Calculated properties

bilayer of α-In2Se3 (fourfold side down) on α-In2Se3 (fourfold side up) in AcBbA AbBcA stacking, sites lettered from the bottom, anions in capitals | optB86b-vdW (remark: not checked against measurements; a layer's own planes slip at some shifts, so it may keep its form only by symmetry; sensitive to the choice of valence shells) | energy difference from the AcBbA BcCaB-stacked bilayer: 97.26 meV per unit cell | interlayer spacing d (between the facing atomic planes): 3.810 Å